{"formula": "amorphous Si63Al37 oxide", "xc": "r2SCAN+rVV10", "remark": "a learned potential made the glass", "harmonic heat capacity (100 K) [J/(g K)]": 0.263, "harmonic heat capacity (150 K) [J/(g K)]": 0.420, "harmonic heat capacity (200 K) [J/(g K)]": 0.553, "harmonic heat capacity (250 K) [J/(g K)]": 0.664, "harmonic heat capacity (300 K) [J/(g K)]": 0.756, "harmonic heat capacity (400 K) [J/(g K)]": 0.894}
{"formula": "amorphous In75Si19Sn6 oxide", "xc": "r2SCAN+rVV10", "remark": "a learned potential made the glass", "harmonic heat capacity (500 K) [J/(g K)]": 0.465, "harmonic heat capacity (600 K) [J/(g K)]": 0.481}
{"formula": "amorphous Al41B32Si20Zn7 oxide", "xc": "r2SCAN+rVV10", "remark": "a learned potential made the glass", "harmonic heat capacity (500 K) [J/(g K)]": 1.01, "harmonic heat capacity (600 K) [J/(g K)]": 1.07}
{"formula": "Ga₁₆Ge₁₈Te₆₆ glass (at.%)", "xc": "r2SCAN+rVV10", "remark": "a learned potential made the glass", "harmonic heat capacity (500 K) [J/(g K)]": 0.227, "harmonic heat capacity (600 K) [J/(g K)]": 0.228}
{"formula": "La₀.₈Mg₀.₁₂Sr₀.₀₈O₁.₂₇₈N₀.₀₈₂ glass", "xc": "r2SCAN+rVV10", "remark": "a learned potential made the glass", "harmonic heat capacity (500 K) [J/(g K)]": 0.389, "harmonic heat capacity (600 K) [J/(g K)]": 0.396}
{"formula": "Si₀.₉₃Al₀.₀₇O₀.₅₈₇N₀.₉₁₉ glass", "xc": "r2SCAN+rVV10", "remark": "a learned potential made the glass", "harmonic heat capacity (500 K) [J/(g K)]": 0.963, "harmonic heat capacity (600 K) [J/(g K)]": 1.03}
{"formula": "(In₂O₃)₀.₃₇(SnO₂)₀.₅₄₈(SiO₂)₀.₀₈₂ glass", "xc": "r2SCAN+rVV10", "remark": "a learned potential made the glass", "harmonic heat capacity (100 K) [J/(g K)]": 0.163, "harmonic heat capacity (150 K) [J/(g K)]": 0.239, "harmonic heat capacity (200 K) [J/(g K)]": 0.298, "harmonic heat capacity (250 K) [J/(g K)]": 0.342, "harmonic heat capacity (300 K) [J/(g K)]": 0.374, "harmonic heat capacity (400 K) [J/(g K)]": 0.415}
{"formula": "amorphous Al57Bi43 oxide", "xc": "r2SCAN+rVV10", "remark": "a learned potential made the glass", "harmonic heat capacity (100 K) [J/(g K)]": 0.154, "harmonic heat capacity (150 K) [J/(g K)]": 0.222, "harmonic heat capacity (200 K) [J/(g K)]": 0.277, "harmonic heat capacity (250 K) [J/(g K)]": 0.320, "harmonic heat capacity (300 K) [J/(g K)]": 0.353, "harmonic heat capacity (400 K) [J/(g K)]": 0.397}
{"formula": "amorphous La65Al35 oxide", "xc": "r2SCAN+rVV10", "remark": "a learned potential made the glass", "harmonic heat capacity (500 K) [J/(g K)]": 0.454, "harmonic heat capacity (600 K) [J/(g K)]": 0.468}
{"formula": "Si28.1Ge3.4Ca2.7O65.8 glass", "xc": "r2SCAN+rVV10", "remark": "a learned potential made the glass; the cells have voids", "harmonic heat capacity (100 K) [J/(g K)]": 0.259, "harmonic heat capacity (150 K) [J/(g K)]": 0.400, "harmonic heat capacity (200 K) [J/(g K)]": 0.517, "harmonic heat capacity (250 K) [J/(g K)]": 0.614, "harmonic heat capacity (300 K) [J/(g K)]": 0.695, "harmonic heat capacity (400 K) [J/(g K)]": 0.818}
{"formula": "amorphous Fe72Nb16B12", "xc": "r2SCAN", "remark": "a learned potential made the glass", "harmonic heat capacity (100 K) [J/(g K)]": 0.220, "harmonic heat capacity (150 K) [J/(g K)]": 0.303, "harmonic heat capacity (200 K) [J/(g K)]": 0.349, "harmonic heat capacity (250 K) [J/(g K)]": 0.376, "harmonic heat capacity (300 K) [J/(g K)]": 0.394, "harmonic heat capacity (400 K) [J/(g K)]": 0.413}
{"formula": "amorphous Hf56Si26La18 oxide", "xc": "r2SCAN+rVV10", "remark": "a learned potential made the glass", "harmonic heat capacity (500 K) [J/(g K)]": 0.388, "harmonic heat capacity (600 K) [J/(g K)]": 0.403}
{"formula": "Zr₃₆Ir₂₆Cu₂₁Ta₁₇ glass (at.%)", "xc": "r2SCAN", "remark": "a learned potential made the glass", "harmonic heat capacity (500 K) [J/(g K)]": 0.194, "harmonic heat capacity (600 K) [J/(g K)]": 0.195}
{"formula": "(Nb₂O₅)₀.₇₈(La₂O₃)₀.₂₂ glass", "xc": "r2SCAN+rVV10", "remark": "a learned potential made the glass", "harmonic heat capacity (500 K) [J/(g K)]": 0.520, "harmonic heat capacity (600 K) [J/(g K)]": 0.538}
{"formula": "Si₀.₆₂Al₀.₃₈O₀.₈₄₉N₀.₆₄₁ glass", "xc": "r2SCAN+rVV10", "remark": "a learned potential made the glass", "harmonic heat capacity (100 K) [J/(g K)]": 0.207, "harmonic heat capacity (150 K) [J/(g K)]": 0.367, "harmonic heat capacity (200 K) [J/(g K)]": 0.510, "harmonic heat capacity (250 K) [J/(g K)]": 0.632, "harmonic heat capacity (300 K) [J/(g K)]": 0.733, "harmonic heat capacity (400 K) [J/(g K)]": 0.882}
{"formula": "Ge₂₀As₄₆Se₃₄ glass (at.%)", "xc": "r2SCAN+rVV10", "remark": "a learned potential made the glass", "harmonic heat capacity (100 K) [J/(g K)]": 0.219, "harmonic heat capacity (150 K) [J/(g K)]": 0.267, "harmonic heat capacity (200 K) [J/(g K)]": 0.291, "harmonic heat capacity (250 K) [J/(g K)]": 0.303, "harmonic heat capacity (300 K) [J/(g K)]": 0.311, "harmonic heat capacity (400 K) [J/(g K)]": 0.318}